[r2SCAN+rVV10] SiH2Cl2 adsorption complex on clean Ni(111), coverage 1.20 per nm², reacted: split into SiHCl (on Ni), H (on Ni) and Cl (on Ni), 1 Si-H and 1 Si-Cl bonds opened: Σq_Bader over the original adsorbate atoms = -0.33 e, change in surface work function due to the adsorbate = -0.03 eV, adsorbate magnetic moment, Hirshfeld spin analysis, magnitude = 0.03 μ_B
[r2SCAN+rVV10] ClF3 adsorbed on bare TiN(111), ending in Ti, coverage 1.08 per nm², reacted: split into Cl (on Ti) and 3 × F (on Ti), 3 Cl-F bonds opened (remark: may include a change of the slab's magnetic state; the slab's magnetism is unchecked; the slab's magnetism is probably much exaggerated): Σq_Bader over the original adsorbate atoms = -3.21 e, change in surface work function due to the adsorbate = -0.19 eV, adsorbate magnetic moment, Hirshfeld spin analysis, magnitude = 0.11 μ_B
[r2SCAN+rVV10] GaN(0001) with NH2 on three of every four top Ga atoms and NH3 on the fourth, with adsorbed HBr, coverage 0.95 per nm², reacted: split into Br (unbound) and H (on N), 1 Br-H bond opened (remark: the slab has an unscreened polarization field): Σq_Bader over the original adsorbate atoms = -0.30 e, vacuum level shift ΔE_vac due to adsorption = 1.63 eV
[r2SCAN+rVV10] adsorbed HF on the distorted bare c-TaN(100) surface, coverage 0.65 per nm², reacted: split into F (on Ta) and H (on Ta), 1 F-H bond opened (remark: the thin slab distorts; the surface is metastable, as it has a lower form): Σq_Bader over the original adsorbate atoms = -1.16 e, change in surface work function due to the adsorbate = 0.48 eV
[r2SCAN+rVV10] Br2 adsorbed on Ru(0001), with a quarter layer of O in hcp hollows (2×2), coverage 0.99 per nm², reacted: split into 2 × Br (on Ru), 1 Br-Br bond opened: Σq_Bader over the original adsorbate atoms = -0.62 e, change in surface work function due to the adsorbate = -0.25 eV
[r2SCAN+rVV10] F2 adsorbed on bare monoclinic HfO2(-111), coverage 0.76 per nm², reacted: split into 2 × F (on Hf), 1 F-F bond opened: Σq_Bader over the original adsorbate atoms = -1.54 e, vacuum level shift ΔE_vac due to adsorption = 0.27 eV
[r2SCAN+rVV10] GeH4 adsorption complex on clean W(110), coverage 0.88 per nm², reacted: split into GeH (on W) and 3 × H (on W), 3 Ge-H bonds opened: Σq_Bader over the original adsorbate atoms = -1.86 e, change in surface work function due to the adsorbate = -0.18 eV
[r2SCAN+rVV10] HCl adsorbed on GaAs(110), with one OH on each top Ga and one H on each top As, coverage 0.74 per nm², reacted: split into Cl (on Ga) and OH2 (with OH from the surface, unbound), 1 Cl-H bond opened (remark: the surface is metastable, as it has a lower form): Σq_Bader over the original adsorbate atoms = -0.07 e, vacuum level shift ΔE_vac due to adsorption = 0.02 eV
[r2SCAN+rVV10] Br2 adsorption complex on clean Rh(111), coverage 1.01 per nm², reacted: split into 2 × Br (on Rh), 1 Br-Br bond opened: Σq_Bader over the original adsorbate atoms = -0.57 e, change in surface work function due to the adsorbate = -0.23 eV
[r2SCAN+rVV10] SF6 adsorbed on bare TiSi2(001), Strukturbericht type C54, coverage 0.64 per nm², reacted: split into SF3 (on Si) and 3 × F (on Ti), 3 S-F bonds opened (remark: the thin slab distorts; the surface is metastable, as it has a lower form): Σq_Bader over the original adsorbate atoms = -2.18 e, change in surface work function due to the adsorbate = 1.24 eV
[r2SCAN+rVV10] Cl2 on an initially clean (010) face of NiSi, orthorhombic Pnma cell, shortest axis b, coverage 0.89 per nm², reacted: split into 2 × Cl (on Si), 1 Cl-Cl bond opened (remark: the thin slab distorts; the surface is metastable, as it has a lower form): Σq_Bader over the original adsorbate atoms = -1.55 e, change in surface work function due to the adsorbate = 0.29 eV
[r2SCAN+rVV10] SiH2I2 adsorption complex on clean Mo(110), coverage 0.89 per nm², reacted: split into Si (on Mo), 2 × H (on Mo) and 2 × I (on Mo), 2 Si-H and 2 I-Si bonds opened: Σq_Bader over the original adsorbate atoms = -2.22 e, change in surface work function due to the adsorbate = -0.34 eV
[r2SCAN+rVV10] InMe3 adsorbed on bare Ge(100), with buckled dimers (p(2×2)), coverage 0.78 per nm², reacted: split into InC2H6 (on Ge) and CH3 (on Ge), 1 In-C bond opened: Σq_Bader over the original adsorbate atoms = -0.05 e, vacuum level shift ΔE_vac due to adsorption = -0.49 eV
[r2SCAN+rVV10] F2 adsorption complex on clean Ti(0001), coverage 0.84 per nm², reacted: split into 2 × F (on Ti), 1 F-F bond opened (remark: the slab's magnetism is unchecked; the slab's magnetism is probably much exaggerated; some Bader basins are ill defined): Σq_Bader over the original adsorbate atoms = -1.62 e
[r2SCAN+rVV10] ClF3 on clean AlN(10-10), coverage 1.08 per nm², reacted: split into Cl (on N) and 3 × F (on Al), 3 Cl-F bonds opened: Σq_Bader over the original adsorbate atoms = -2.75 e, vacuum level shift ΔE_vac due to adsorption = 1.68 eV, adsorbate magnetic moment, Hirshfeld spin analysis, magnitude = 0.02 μ_B
[r2SCAN+rVV10] HBr on the bare surface of amorphous InGaZnO4, coverage 0.86 per nm², reacted: split into Br (on Zn) and H (on O), 1 Br-H bond opened (remark: one small patch, and a learned potential made the glass): Σq_Bader over the original adsorbate atoms = 0.07 e, vacuum level shift ΔE_vac due to adsorption = -0.12 eV
[r2SCAN+rVV10] ClF3 on clean RuAl(110), coverage 1.00 per nm², reacted: split into Cl (on Al and Ru), F (on Al and Ru) and 2 × F (on Al), 3 Cl-F bonds opened: Σq_Bader over the original adsorbate atoms = -3.22 e, change in surface work function due to the adsorbate = 0.47 eV
[r2SCAN+rVV10] O3 adsorption complex on clean Ta(110), coverage 0.81 per nm², reacted: split into 3 × O (on Ta), 2 O-O bonds opened: Σq_Bader over the original adsorbate atoms = -3.77 e, change in surface work function due to the adsorbate = -0.18 eV
[r2SCAN+rVV10] HCl(ads) on bare monoclinic-phase ZrO2(001), coverage 0.93 per nm², reacted: split into Cl (on Zr) and H (on O), 1 Cl-H bond opened (remark: the surface is metastable, as it has a lower form): Σq_Bader over the original adsorbate atoms = -0.09 e, vacuum level shift ΔE_vac due to adsorption = 0.32 eV
[r2SCAN+rVV10] GeCl4 adsorption complex on clean Co(0001), coverage 1.19 per nm², reacted: split into Ge (on Co) and 4 × Cl (on Co), 4 Ge-Cl bonds opened: Σq_Bader over the original adsorbate atoms = -1.99 e, change in surface work function due to the adsorbate = -0.08 eV, adsorbate magnetic moment, Hirshfeld spin analysis, magnitude = 0.03 μ_B